P21/c Hf0.5Zr0.5O2 with 12.5% of the cations replaced by Tb, charge-balanced by O vacancies at 3.12% site concentration (zero external stress, random alloy modelled by one Hf14Zr14Tb4O62 SQS) was studied in r²SCAN+rVV10, where its Z*(Tb), mean equals 3.97 e, its Z*(Hf), mean equals 5.12 e, its Z*(Zr), mean equals 5.19 e and its Z*(O), mean equals -2.58 e.